Calculated properties

Zn<sub>3</sub>Hg<sub>4</sub>STe<sub>6</sub> [R3m, #160] by DFT-HSE06 → calculated bandgap 0.42 eV